We ran DFT-r2SCAN on Ca2CuNiGe2 (P-4m2) and found that its enthalpy of formation is -0.51 eV/atom.
We ran BEEF-vdW on chalcopyrite AgFeSe2 (I-42d) and found that its enthalpy of formation is -0.18 eV/atom.